Simulation summary

ωB97M-V/C-PCM//B3LYP-D4 with no outer waters and a literature proton hydration energy run on the aqueous equilibrium [Sc(NO3)(H2O)5]²⁺ ⇌ [Sc(NO3)(OH)(H2O)4]⁺ + H⁺, ligand, in any protonation state: nitrate (remark: the same calculation in ωB97M-V/SMD missed its lab check) finished: pKa at 25 °C = -5.2
ωB97M-V/SMD//B3LYP-D4 with no outer waters and a literature proton hydration energy run on the aqueous equilibrium [Pb(SO4)(H2O)3] ⇌ [Pb(SO4)(OH)(H2O)]⁻ + H2O + H⁺, ligand, in any protonation state: sulfate (remark: this method missed its lab check; the method's mean absolute error on like measurements is 4.1 log units) finished: pKa at 25 °C = 7.4, standard Gibbs energy of reaction at 25 °C = 42.0 kJ/mol